Relaxed structures from a DFT study of the etch step (*CH2)2(*O)SiF + HF(g) + NH3(g) → (*CH2)2SiF2 + *OH + NH3(g) (HF breaking the Si-O back bond, with NH3 as the proton's relay; CH2 in place of two of the site's O neighbours) on α-cristobalite SiO2(101) with 4.9 single silanols per nm²

They can include metastable forms, forms that only their symmetry keeps from distorting, and reference structures, such as a clean host or a free molecule. Many lattices were held, and may come from another functional. Learned potentials proposed many of the starting structures, and made any amorphous part.

A slab (2 C, 2 F, 20 H, 61 O and 32 Si atoms), relaxed in r2SCAN+rVV10 with the first 40 atoms held:
117
Lattice="12.8567 0 0 -2.0524 12.6918 0 0 0 25" pbc="T T F"
H 7.08 2.814 6
H 3.353 5.987 6
H -0.375 9.16 6
H 8.755 12.333 6
H 1.73 0.184 6.474
H 10.859 3.357 6.474
H 7.132 6.53 6.474
H 3.405 9.703 6.474
O 5.86 1.102 7.332
O 2.133 4.275 7.332
O 11.262 7.448 7.332
O 7.535 10.621 7.332
Si 6.589 2.542 7.355
Si 2.862 5.715 7.355
Si -0.866 8.888 7.355
Si 8.264 12.061 7.355
Si 2.254 0.295 7.843
O 9.267 0.518 7.774
Si 11.383 3.467 7.843
O 5.539 3.691 7.774
Si 7.656 6.64 7.843
O 1.812 6.864 7.774
Si 3.929 9.813 7.843
O 10.941 10.037 7.774
O 0 2.816 7.898
O 9.129 5.989 7.898
O 5.402 9.162 7.898
O 1.675 12.335 7.898
Si 5.232 0.017 8.345
O 2.383 1.84 8.29
Si 1.505 3.19 8.345
O 11.512 5.013 8.29
Si 10.634 6.363 8.345
O 7.785 8.186 8.29
Si 6.907 9.536 8.345
O 4.058 11.358 8.29
O 7.806 2.577 8.414
O 4.078 5.75 8.414
O 0.351 8.923 8.414
O 9.481 12.096 8.414
Si 10.78 11.24 8.849
Si 9.097 1.712 8.865
O 10.406 2.663 8.873
Si 5.379 4.893 8.851
O 6.679 5.85 8.863
Si 1.649 8.065 8.854
O 2.954 9.021 8.865
O -0.772 12.192 8.864
O 1.561 3.946 9.767
O 10.648 7.023 9.816
O 6.972 10.128 9.834
O 5.275 0.608 9.856
O 5.208 4.302 10.344
O 10.574 10.679 10.347
O 8.839 1.106 10.363
O 1.433 7.514 10.357
H 5.501 12.004 10.681
O 0.288 2.2 11.137
Si 0.898 3.693 11.204
O 9.137 5.416 11.226
Si 4.576 0.505 11.324
Si 9.952 6.816 11.253
Si 6.238 10.012 11.267
O 5.365 8.663 11.394
O 5.295 11.342 11.357
O 1.732 11.775 11.375
O 3.494 1.736 11.481
O -0.212 4.82 11.532
O 8.968 8.053 11.579
O 11.024 0.871 11.796
Si 9.485 1.361 11.859
Si 5.655 4.587 11.877
Si 1.899 7.708 11.898
Si 11.075 10.903 11.87
O 9.505 2.96 12.141
O 3.36 7.072 12.119
O -0.329 10.241 12.086
Si 12.528 1.184 12.236
O 7.121 3.973 12.18
O 5.764 6.167 12.166
O -1.59 12.469 12.234
H 6.344 1.72 12.267
O 2.036 3.804 12.343
O 2.024 9.269 12.307
Si 8.685 4.333 12.353
O 11.106 6.804 12.388
Si 4.884 7.501 12.43
O 7.394 10.022 12.401
Si 1.202 10.654 12.414
C 5.779 0.865 12.67
Si 3.297 2.842 12.661
Si -0.435 5.919 12.712
Si 8.728 9.162 12.742
O 4.595 3.801 12.821
O 0.833 6.916 12.828
O 9.987 10.182 12.829
H 7.302 12.139 13.24
C 8.788 0.385 13.262
H 5.201 1.319 13.484
Si 4.986 12.643 13.644
O -0.232 1.898 13.704
O 8.968 4.957 13.829
F 4.737 11.082 13.869
O 1.372 11.333 13.89
O 4.999 7.988 13.963
H 9.164 0.929 14.143
H 0.655 1.878 14.098
O 2.865 2.098 14.054
H 9.894 4.956 14.118
O -0.792 5.147 14.102
H 3.198 1.213 14.24
H -0.449 4.25 14.208
O 8.415 8.448 14.164
H 8.769 7.567 14.328
H 5.833 8.359 14.272
H 1.723 10.783 14.596
F 6.798 0.504 15.135

A slab (2 C, 2 F, 20 H, 61 O and 32 Si atoms), relaxed in r2SCAN+rVV10 with the first 40 atoms held:
117
Lattice="12.8567 0 0 -2.0524 12.6918 0 0 0 25" pbc="T T F"
H 7.08 2.814 6
H 3.353 5.987 6
H -0.375 9.16 6
H 8.755 12.333 6
H 1.73 0.184 6.474
H 10.859 3.357 6.474
H 7.132 6.53 6.474
H 3.405 9.703 6.474
O 5.86 1.102 7.332
O 2.133 4.275 7.332
O 11.262 7.448 7.332
O 7.535 10.621 7.332
Si 6.589 2.542 7.355
Si 2.862 5.715 7.355
Si -0.866 8.888 7.355
Si 8.264 12.061 7.355
Si 2.254 0.295 7.843
O 9.267 0.518 7.774
Si 11.383 3.467 7.843
O 5.539 3.691 7.774
Si 7.656 6.64 7.843
O 1.812 6.864 7.774
Si 3.929 9.813 7.843
O 10.941 10.037 7.774
O 0 2.816 7.898
O 9.129 5.989 7.898
O 5.402 9.162 7.898
O 1.675 12.335 7.898
Si 5.232 0.017 8.345
O 2.383 1.84 8.29
Si 1.505 3.19 8.345
O 11.512 5.013 8.29
Si 10.634 6.363 8.345
O 7.785 8.186 8.29
Si 6.907 9.536 8.345
O 4.058 11.358 8.29
O 7.806 2.577 8.414
O 4.078 5.75 8.414
O 0.351 8.923 8.414
O 9.481 12.096 8.414
Si 1.653 8.067 8.848
Si 10.782 11.24 8.848
Si 9.103 1.71 8.871
O 10.406 2.672 8.868
Si 5.375 4.891 8.851
O 6.684 5.839 8.867
O 2.957 9.024 8.872
O -0.772 12.194 8.868
O 5.139 0.695 9.791
O 1.574 3.912 9.788
O 10.7 6.997 9.828
O 6.926 10.157 9.835
O 5.161 4.315 10.349
O 10.6 10.654 10.342
O 8.923 1.135 10.385
O 1.482 7.503 10.353
O 5.844 8.18 11.221
Si 4.656 0.46 11.32
O 0.443 2.152 11.27
Si 1.039 3.648 11.279
O 9.321 5.374 11.338
Si 10.126 6.772 11.313
Si 6.342 9.72 11.274
O 1.951 11.666 11.403
H 6.844 0.029 11.61
O 11.148 0.771 11.745
O 3.497 1.533 11.696
H 6.536 1.71 11.741
O -0.063 4.759 11.677
O 9.123 7.981 11.667
O 5.091 10.665 11.683
Si 5.765 4.381 11.849
Si -1.662 10.838 11.836
Si 9.632 1.327 11.851
O 7.268 3.782 11.857
Si 2.074 7.666 11.851
H 4.245 10.238 11.864
O 3.556 7.039 11.957
O -0.198 10.151 11.955
C 6.232 0.747 12.174
O 9.699 2.919 12.195
O -1.448 12.389 12.228
Si 12.63 1.084 12.279
O 2.254 3.774 12.341
Si 8.76 4.223 12.313
O 2.22 9.23 12.281
O 5.863 5.88 12.419
O 11.319 6.783 12.402
Si 5.097 7.293 12.364
O 7.532 9.95 12.353
Si 1.305 10.569 12.39
Si 3.408 2.734 12.779
O 4.828 3.506 12.833
Si -0.221 5.921 12.804
O 1.064 6.903 12.848
Si 8.866 9.134 12.772
O 10.148 10.122 12.848
H 6.947 12.046 13.107
C 8.889 0.429 13.29
Si 7.139 0.738 13.741
O -0.269 1.692 13.787
O 8.795 4.827 13.827
O 5.145 8.053 13.793
O 1.375 11.208 13.886
H 9.567 0.669 14.121
H 0.587 1.849 14.209
O 2.948 2.14 14.225
H 6.012 8.211 14.187
O 8.509 8.488 14.221
O -0.363 5.302 14.291
H 11.9 4.553 14.398
H 3.325 1.296 14.496
F 7.056 2.154 14.493
H 8.348 4.296 14.495
H 9.027 7.731 14.512
H 1.538 10.618 14.626
F 4.549 12.38 14.809

A slab (2 C, 2 F, 23 H, 1 N, 61 O and 32 Si atoms), relaxed in r2SCAN+rVV10 with the first 40 atoms held:
121
Lattice="12.8567 0 0 -2.0524 12.6918 0 0 0 25" pbc="T T F"
H 7.08 2.814 6
H 3.353 5.987 6
H -0.375 9.16 6
H 8.755 12.333 6
H 1.73 0.184 6.474
H 10.859 3.357 6.474
H 7.132 6.53 6.474
H 3.405 9.703 6.474
O 5.86 1.102 7.332
O 2.133 4.275 7.332
O 11.262 7.448 7.332
O 7.535 10.621 7.332
Si 6.589 2.542 7.355
Si 2.862 5.715 7.355
Si -0.866 8.888 7.355
Si 8.264 12.061 7.355
Si 2.254 0.295 7.843
O 9.267 0.518 7.774
Si 11.383 3.467 7.843
O 5.539 3.691 7.774
Si 7.656 6.64 7.843
O 1.812 6.864 7.774
Si 3.929 9.813 7.843
O 10.941 10.037 7.774
O 0 2.816 7.898
O 9.129 5.989 7.898
O 5.402 9.162 7.898
O 1.675 12.335 7.898
Si 5.232 0.017 8.345
O 2.383 1.84 8.29
Si 1.505 3.19 8.345
O 11.512 5.013 8.29
Si 10.634 6.363 8.345
O 7.785 8.186 8.29
Si 6.907 9.536 8.345
O 4.058 11.358 8.29
O 7.806 2.577 8.414
O 4.078 5.75 8.414
O 0.351 8.923 8.414
O 9.481 12.096 8.414
Si 5.379 4.894 8.845
Si 1.647 8.066 8.848
Si 10.778 11.238 8.85
Si 9.099 1.714 8.86
O 10.408 2.667 8.868
O 6.681 5.848 8.867
O 2.955 9.017 8.868
O -0.774 12.193 8.867
O 5.241 0.631 9.841
O 1.554 3.889 9.799
O 10.712 7.019 9.811
O 6.939 10.146 9.842
O 5.2 4.296 10.338
O 1.418 7.496 10.34
O 10.573 10.657 10.342
O 8.87 1.149 10.366
O 9.288 5.351 11.221
Si 4.609 0.416 11.316
O 0.451 2.122 11.323
Si 1.009 3.632 11.288
Si 10.088 6.76 11.268
O 5.603 8.432 11.317
Si 6.354 9.861 11.318
O 1.817 11.662 11.352
O 11.118 0.755 11.65
O 3.508 1.599 11.597
O 9.077 7.96 11.618
O -0.106 4.728 11.674
O 5.313 11.041 11.701
Si 9.61 1.324 11.811
Si 5.784 4.472 11.836
Si 2.007 7.636 11.839
Si -1.708 10.798 11.846
O 3.476 6.971 11.896
O 7.263 3.835 11.979
O -0.248 10.115 11.954
O 9.677 2.906 12.195
Si 12.571 1.046 12.271
H 6.38 1.609 12.34
O 2.227 3.779 12.348
Si 8.799 4.251 12.303
O 5.885 6.016 12.272
O 2.151 9.187 12.293
O -1.502 12.351 12.267
O 11.257 6.748 12.379
Si 4.975 7.357 12.354
O 7.533 9.904 12.425
Si 1.259 10.531 12.371
C 5.904 0.651 12.59
Si 3.439 2.775 12.703
O 4.8 3.642 12.825
Si -0.289 5.895 12.797
O 1.016 6.847 12.842
Si 8.859 9.042 12.806
O 10.122 10.063 12.853
Si 5.212 12.16 12.871
C 8.834 0.359 13.183
H 7.536 12.336 13.532
H 5.413 0.803 13.56
O 12.397 1.611 13.785
O 9.017 4.831 13.811
O 4.906 7.908 13.864
O 1.377 11.074 13.907
H 8.648 1.056 14.011
H 8.77 5.748 13.995
O 3.142 2.03 14.136
H 0.961 11.924 14.09
H 0.327 1.926 14.239
O 8.672 8.238 14.187
F 4.844 11.363 14.233
O -0.481 5.269 14.279
H 5.711 8.111 14.409
H 11.495 4.917 14.458
H 7.938 8.479 14.806
H 3.294 2.556 14.926
H 3.783 8.723 15.539
F 6.573 8.682 15.622
H 4.155 10.317 15.628
H 5.391 9.132 15.987
N 4.288 9.418 16.09
H 3.949 9.442 17.043

A slab (2 C, 1 F, 19 H, 61 O and 32 Si atoms), relaxed in r2SCAN+rVV10 with the first 40 atoms held:
115
Lattice="12.8567 0 0 -2.0524 12.6918 0 0 0 25" pbc="T T F"
H 7.08 2.814 6
H 3.353 5.987 6
H -0.375 9.16 6
H 8.755 12.333 6
H 1.73 0.184 6.474
H 10.859 3.357 6.474
H 7.132 6.53 6.474
H 3.405 9.703 6.474
O 5.86 1.102 7.332
O 2.133 4.275 7.332
O 11.262 7.448 7.332
O 7.535 10.621 7.332
Si 6.589 2.542 7.355
Si 2.862 5.715 7.355
Si -0.866 8.888 7.355
Si 8.264 12.061 7.355
Si 2.254 0.295 7.843
O 9.267 0.518 7.774
Si 11.383 3.467 7.843
O 5.539 3.691 7.774
Si 7.656 6.64 7.843
O 1.812 6.864 7.774
Si 3.929 9.813 7.843
O 10.941 10.037 7.774
O 0 2.816 7.898
O 9.129 5.989 7.898
O 5.402 9.162 7.898
O 1.675 12.335 7.898
Si 5.232 0.017 8.345
O 2.383 1.84 8.29
Si 1.505 3.19 8.345
O 11.512 5.013 8.29
Si 10.634 6.363 8.345
O 7.785 8.186 8.29
Si 6.907 9.536 8.345
O 4.058 11.358 8.29
O 7.806 2.577 8.414
O 4.078 5.75 8.414
O 0.351 8.923 8.414
O 9.481 12.096 8.414
Si 5.38 4.896 8.847
Si 10.776 11.238 8.848
Si 9.098 1.711 8.861
O 10.407 2.667 8.869
O 6.683 5.849 8.868
Si 1.651 8.067 8.851
O 2.956 9.021 8.867
O -0.774 12.19 8.868
O 5.245 0.622 9.85
O 1.543 3.878 9.803
O 10.689 7.007 9.821
O 6.957 10.171 9.822
O 10.542 10.657 10.336
O 8.856 1.133 10.358
O 5.197 4.331 10.354
O 1.463 7.5 10.352
O 9.262 5.33 11.237
O 5.562 8.438 11.226
Si 4.579 0.402 11.312
O 0.391 2.123 11.321
Si 0.974 3.626 11.286
Si 10.058 6.742 11.275
Si 6.314 9.872 11.261
O 1.742 11.669 11.304
O 3.508 1.617 11.579
O 9.03 7.936 11.623
O 5.264 11.044 11.618
O 11.072 0.726 11.692
O -0.128 4.742 11.654
Si 9.558 1.29 11.823
Si -1.746 10.795 11.841
Si 5.755 4.496 11.863
Si 1.991 7.672 11.874
O -0.295 10.097 11.942
O 7.227 3.852 12.024
O 3.469 7.04 12.037
O 9.63 2.872 12.203
Si 12.532 1.041 12.283
Si 8.777 4.229 12.323
O 5.855 6.042 12.323
O 2.114 9.229 12.307
O -1.538 12.346 12.269
O 2.185 3.764 12.353
O 11.218 6.739 12.395
Si 5.004 7.416 12.359
O 7.478 9.908 12.384
Si 1.199 10.561 12.36
H 6.246 1.543 12.592
C 5.805 0.54 12.674
Si 3.412 2.775 12.704
O 4.759 3.663 12.834
Si -0.312 5.895 12.793
O 0.974 6.87 12.836
Si 8.803 9.058 12.769
O 10.077 10.05 12.843
Si 5.154 12.075 12.873
C 8.757 0.32 13.182
H 7.47 12.316 13.545
H 5.238 0.535 13.614
O 12.383 1.612 13.796
O 9.036 4.789 13.832
O 5.259 8.05 13.838
O 1.288 11.143 13.873
H 8.553 1.017 14.006
H 8.78 5.696 14.037
H 4.89 8.92 14.036
O 3.112 2.012 14.123
F 4.873 11.113 14.141
H 0.859 11.986 14.052
H 0.314 1.946 14.234
O 8.556 8.335 14.205
O -0.477 5.245 14.266
H 11.521 4.846 14.446
H 7.627 8.294 14.468
H 3.256 2.518 14.927

A slab (2 C, 2 F, 23 H, 1 N, 61 O and 32 Si atoms), relaxed in r2SCAN+rVV10 with the first 40 atoms held:
121
Lattice="12.8567 0 0 -2.0524 12.6918 0 0 0 25" pbc="T T F"
H 7.08 2.814 6
H 3.353 5.987 6
H -0.375 9.16 6
H 8.755 12.333 6
H 1.73 0.184 6.474
H 10.859 3.357 6.474
H 7.132 6.53 6.474
H 3.405 9.703 6.474
O 5.86 1.102 7.332
O 2.133 4.275 7.332
O 11.262 7.448 7.332
O 7.535 10.621 7.332
Si 6.589 2.542 7.355
Si 2.862 5.715 7.355
Si -0.866 8.888 7.355
Si 8.264 12.061 7.355
Si 2.254 0.295 7.843
O 9.267 0.518 7.774
Si 11.383 3.467 7.843
O 5.539 3.691 7.774
Si 7.656 6.64 7.843
O 1.812 6.864 7.774
Si 3.929 9.813 7.843
O 10.941 10.037 7.774
O 0 2.816 7.898
O 9.129 5.989 7.898
O 5.402 9.162 7.898
O 1.675 12.335 7.898
Si 5.232 0.017 8.345
O 2.383 1.84 8.29
Si 1.505 3.19 8.345
O 11.512 5.013 8.29
Si 10.634 6.363 8.345
O 7.785 8.186 8.29
Si 6.907 9.536 8.345
O 4.058 11.358 8.29
O 7.806 2.577 8.414
O 4.078 5.75 8.414
O 0.351 8.923 8.414
O 9.481 12.096 8.414
Si 1.648 8.064 8.849
Si 10.778 11.239 8.844
Si 9.098 1.713 8.857
O 10.407 2.666 8.867
Si 5.38 4.895 8.851
O 6.682 5.851 8.865
O 2.955 9.017 8.869
O -0.773 12.191 8.867
O 1.578 3.886 9.796
O 10.674 7.022 9.818
O 6.952 10.154 9.835
O 5.238 0.607 9.858
O 8.855 1.126 10.35
O 1.421 7.481 10.338
O 10.56 10.647 10.329
O 5.216 4.329 10.357
O 9.289 5.302 11.208
O 5.534 8.434 11.235
Si 4.578 0.415 11.331
O 0.372 2.128 11.26
Si 0.993 3.612 11.265
Si 10.048 6.728 11.269
Si 6.309 9.852 11.276
O 1.754 11.67 11.344
O 3.517 1.635 11.584
O -0.122 4.731 11.606
O 5.269 11.032 11.648
O 11.08 0.719 11.68
O 9.003 7.9 11.655
Si 9.572 1.297 11.803
Si -1.739 10.818 11.835
Si 5.751 4.495 11.877
Si 1.964 7.632 11.853
O 3.439 6.989 11.975
O -0.3 10.096 11.976
O 7.232 3.869 12.056
O 9.651 2.879 12.172
O -1.533 12.364 12.246
Si 12.546 1.063 12.26
Si 8.785 4.231 12.319
O 5.835 6.045 12.328
Si 4.957 7.398 12.348
O 2.098 9.189 12.287
O 2.162 3.741 12.371
O 11.22 6.746 12.381
O 7.469 9.867 12.41
Si 1.208 10.543 12.361
C 5.797 0.532 12.705
H 6.218 1.546 12.676
Si 3.408 2.772 12.748
Si -0.336 5.859 12.75
O 4.756 3.66 12.834
O 0.949 6.842 12.838
Si 8.827 9.057 12.769
O 10.062 10.09 12.824
Si 5.167 12.094 12.876
C 8.769 0.337 13.165
H 7.498 12.341 13.504
H 5.202 0.48 13.628
O 12.565 1.731 13.74
O 8.951 4.872 13.806
O 5.114 8.036 13.834
O 1.317 11.203 13.845
H 8.587 1.032 13.995
H 4.818 8.942 13.977
H 9.858 4.955 14.135
O 3.205 2.127 14.22
O -0.693 5.141 14.167
F 4.951 11.143 14.184
H -0.344 4.252 14.303
O 8.71 8.436 14.272
H 12.138 1.169 14.427
H 2.38 1.653 14.372
H 8.241 7.597 14.355
H 1.104 10.652 14.602
F 11.338 0.012 15.308
H 6.838 10.989 15.433
H 8.117 9.961 15.455
H 8.618 11.886 15.515
N 7.771 10.853 15.816
H 7.681 10.769 16.822

A slab (2 C, 1 F, 19 H, 61 O and 32 Si atoms), relaxed in r2SCAN+rVV10 with the first 40 atoms held:
115
Lattice="12.8567 0 0 -2.0524 12.6918 0 0 0 25" pbc="T T F"
H 7.08 2.814 6
H 3.353 5.987 6
H -0.375 9.16 6
H 8.755 12.333 6
H 1.73 0.184 6.474
H 10.859 3.357 6.474
H 7.132 6.53 6.474
H 3.405 9.703 6.474
O 5.86 1.102 7.332
O 2.133 4.275 7.332
O 11.262 7.448 7.332
O 7.535 10.621 7.332
Si 6.589 2.542 7.355
Si 2.862 5.715 7.355
Si -0.866 8.888 7.355
Si 8.264 12.061 7.355
Si 2.254 0.295 7.843
O 9.267 0.518 7.774
Si 11.383 3.467 7.843
O 5.539 3.691 7.774
Si 7.656 6.64 7.843
O 1.812 6.864 7.774
Si 3.929 9.813 7.843
O 10.941 10.037 7.774
O 0 2.816 7.898
O 9.129 5.989 7.898
O 5.402 9.162 7.898
O 1.675 12.335 7.898
Si 5.232 0.017 8.345
O 2.383 1.84 8.29
Si 1.505 3.19 8.345
O 11.512 5.013 8.29
Si 10.634 6.363 8.345
O 7.785 8.186 8.29
Si 6.907 9.536 8.345
O 4.058 11.358 8.29
O 7.806 2.577 8.414
O 4.078 5.75 8.414
O 0.351 8.923 8.414
O 9.481 12.096 8.414
Si 5.381 4.894 8.849
Si 1.65 8.066 8.849
Si 10.778 11.239 8.843
Si 9.097 1.711 8.859
O 10.407 2.665 8.868
O 6.682 5.851 8.865
O 2.954 9.02 8.868
O -0.775 12.193 8.868
O 5.234 0.621 9.85
O 1.571 3.877 9.803
O 10.656 7.016 9.823
O 6.962 10.168 9.824
O 1.445 7.491 10.345
O 10.558 10.651 10.329
O 8.858 1.114 10.35
O 5.215 4.321 10.35
O 5.539 8.46 11.231
Si 4.564 0.433 11.317
O 0.325 2.156 11.274
Si 0.98 3.631 11.275
O 9.292 5.322 11.264
Si 10.039 6.756 11.289
Si 6.313 9.881 11.264
O 1.726 11.696 11.326
O 3.5 1.654 11.569
O -0.113 4.768 11.615
O 5.27 11.066 11.606
O 11.06 0.695 11.72
O 9.008 7.939 11.669
Si 9.548 1.284 11.816
Si -1.739 10.81 11.834
Si 5.757 4.502 11.867
Si 1.988 7.66 11.86
O 7.229 3.859 12.048
O 3.461 7.023 12.009
O -0.295 10.104 11.969
Si 12.536 1.053 12.244
O 9.643 2.868 12.165
O -1.53 12.367 12.243
Si 8.779 4.223 12.343
O 5.855 6.055 12.293
Si 4.992 7.417 12.349
O 2.113 9.221 12.285
O 2.143 3.735 12.39
O 11.23 6.786 12.382
O 7.467 9.907 12.397
Si 1.209 10.563 12.353
H 6.248 1.562 12.584
C 5.796 0.564 12.669
Si 3.412 2.784 12.741
O 4.744 3.69 12.827
Si -0.326 5.907 12.752
O 0.967 6.876 12.841
Si 8.809 9.087 12.801
O 10.066 10.106 12.835
Si 5.133 12.089 12.863
C 8.737 0.332 13.188
H 5.228 0.571 13.61
H 7.44 12.32 13.557
O -0.276 1.715 13.744
O 5.205 8.033 13.837
O 1.301 11.229 13.837
O 8.917 4.797 13.853
H 8.522 1.037 14.003
H 4.972 8.954 14.003
F 4.84 11.114 14.122
O 3.244 2.117 14.21
H 9.808 4.987 14.173
O -0.68 5.21 14.181
H 2.546 1.464 14.311
O 8.679 8.488 14.295
H -0.197 4.409 14.407
H 12.282 1.171 14.477
H 7.913 7.936 14.481
H 1.385 10.638 14.589
